Simulation summary

According to rev-vdW-DF2, In2SeTe (GaSe structure) bilayer, layers ordered Se-In-In-Te then Te-In-In-Se going up, under AbbA BccB → AbbA CaaC sliding (site order: bottom to top, uppercase = anion) (remark: not checked against measurements; sensitive to the choice of valence shells) has a Frenkel-Kontorova shear soliton energy of 0.633 eV/nm, a line energy of a tensile domain wall in the Frenkel-Kontorova model of 1.038 eV/nm and a width of a tensile domain wall in the Frenkel–Kontorova model of 5.39 nm.